## VFeF6 (R-3), +2% biaxial strain in the (0001) plane, other dimensions held
optB88-vdW results
net magnetization: 0.38 μ_B/atom

## RhNiAg4 (Pmmm), on the lattice of RhPdAg4
BLYP results
net magnetization: 0.09 μ_B/atom

## tetragonal AuLiNi6Pt4 (I4/mmm)
PBEsol+SOC results
net magnetization: 0.30 μ_B/atom

## cubic AgV3 (Pm-3n)
AM05 results
net magnetization: 0.18 μ_B/atom

## B2 CoHf (Pm-3m), on the lattice of CoIn
LAK results
net magnetization: 0.49 μ_B/atom

## tetragonal LaMnSi (P4/nmm)
rVV10 results
net magnetization: 0.61 μ_B/atom
measured: saturation moment per atom = 0.08 μB (PbFCl type)

## cubic AlCoIrZr (F-43m)
HISS results
net magnetization: 0.25 μ_B/atom

## FeAl (Imma)
r2SCAN meta-GGA results
net magnetization: 1.09 μ_B/atom

## rhombohedral Cl6MgV (R-3)
HSE06 hybrid DFT results
net magnetization: 0.12 μ_B/atom

## τ-MnAl (P4/mmm), -0.5% uniaxial strain along [100]
r2SCAN+rVV10 results
net magnetization: 1.34 μ_B/atom

## tetragonal MnPt4 (I4/m)
HSE06 hybrid DFT results
remark: not the ground state
net magnetization: 1.17 μ_B/atom

## Ni2SiO4 (Fd-3m), +1.5% biaxial strain in the (111) plane
r2SCAN meta-GGA results
net magnetization: 0.57 μ_B/atom

## hexagonal Au2Cr (P63/mmc)
HSE06 hybrid DFT results
remark: not the ground state
net magnetization: 1.51 μ_B/atom

## tetragonal CuFePd2 (P4/mmm)
r2SCAN+SOC results
net magnetization: 0.94 μ_B/atom

## tetragonal CoCu2HfSe4 (I-42m)
DFT (PBEsol) results
net magnetization: 0.00 μ_B/atom

## tetragonal BrCs2F5KMo (I4mm), biaxial ε_∥ = -3%, (001) plane
DFT (PBEsol) results
net magnetization: 0.30 μ_B/atom

## rhombohedral F6FeIn (R-3)
HSE06 hybrid DFT results
remark: not the ground state
net magnetization: 0.62 μ_B/atom

## cubic CuNi (Pm-3m), at the lattice parameters of PdCu
DFT (PBEsol) results
net magnetization: 0.10 μ_B/atom

## monoclinic Cl2V (C2/m), under +4.5% shear between [010] and [001]
HISS results
net magnetization: 0.00 μ_B/atom

## rhombohedral Ni3O6Pt (R3), biaxial ε_∥ = +2%, (0001) plane
r2SCAN meta-GGA results
net magnetization: 0.00 μ_B/atom

## orthorhombic Co2Cr (Immm)
HSE06 hybrid DFT results
remark: doubtful: the cell isn't fully relaxed
net magnetization: 1.21 μ_B/atom

## rhombohedral Bi2CuO6Ru (R3)
HSE06 hybrid DFT results
remark: not the ground state
net magnetization: 0.30 μ_B/atom

## LiRuF6 (R-3)
MS2 results
net magnetization: 0.38 μ_B/atom

## tetragonal Fe5W3 (P4/mmm), under 3 GPa
WC results
net magnetization: 1.15 μ_B/atom